r2SCAN+rVV10//rev-vdW-DF2 predicts that NH2 adsorbed on a Ru(10-15) slab already carrying 2.4 Me-amd per nm² (1.69 nm² cell, Me-amd: N,N'-dimethylacetamidinate) (remark: the same calculation in rev-vdW-DF2 missed its lab check on clean surfaces) has a formation energy referenced to gas-phase NH3 and H2 of -0.89 eV.
HSE06 ΔSCF on r2SCAN geometries predicts that W incorporated on the In sublattice adjacent to Ga incorporated on the In sublattice in cubic indium oxide (charge +3, on the In site with 6 O at 2.13 to 2.23 Å, atom: Ga with 5 O at 1.89 to 2.07 Å, part of the defect) (remark: such values missed their lab check, which had only other elements) has a Ga 2p BE shift referenced to the gallium-on-indium defect with charge 0 of 1.15 eV.